Computed values

1. CsSrAl5Sn [P4/nmm, #129]: r²SCAN+rVV10 total magnetic moment per atom 0.00 μB per atom
2. RhPt5Sn2 [I4mm, #107]: r²SCAN total magnetic moment per atom 0.00 μB per atom
3. Zr3Ni2 [Cmmm]: r²SCAN total magnetic moment per atom 0.00 μB per atom
4. BaGa2SiTe6 [I222]: r²SCAN+rVV10 total magnetic moment per atom 0.00 μB per atom
5. Tl3AsTeS2 [P2_12_12_1, #19]: HSE06+D3 total magnetic moment per atom 0.00 μB per atom
6. Cu2ZrTe3 [C2/m, #12]: r²SCAN+rVV10 total magnetic moment per atom 0.00 μB per atom
7. Nb2Al2Si2H [P1, #1]: r²SCAN total magnetic moment per atom 0.00 μB per atom
8. TiCuAl3 [P4/mmm, #123]: r²SCAN total magnetic moment per atom 0.00 μB per atom
9. IrSbTe [P2_13, #198]: r²SCAN+D4 total magnetic moment per atom 0.00 μB per atom
10. Tl2ZrS3 [P2_1/m, #11]: r²SCAN+rVV10 total magnetic moment per atom 0.00 μB per atom
11. RbCaAs [P4/nmm, #129]: r²SCAN total magnetic moment per atom 0.00 μB per atom
12. Li2SnPoO6 [Pnn2, #34]: r²SCAN total magnetic moment per atom 0.00 μB per atom